Calculated properties

## AlPb$_2$NbO$_6$ (#25), keeping the ScPb$_2$NbO$_6$ lattice
DFT (r2SCAN) results
mean distance to the nearest neighbour: 2.016 Å
mean distance from the Al site to its 6 nearest neighbours: 2.073 Å